Calculations on C interstitial near the nitrided SiO$_{2}$/4H-SiC interface on the polar (0001) and (000-1) faces (0.6 Å into the amorphous SiO2 from interface 2, the C face, (000-1), of 4H-SiC against nitrided SiO2, bonded to 1 C + 3 Si at charge +2, bonded to 1 C + 2 Si at charge -4) with TASK (remark: one site in one model; one charge is only metastable; includes a wider rearrangement of the stack; its depth differs with its charge; the same calculation in HSE06 missed its lab check) yield an E$_{t}$ − E$_{v}$ (+1/0), 4H-SiC of -0.11 eV.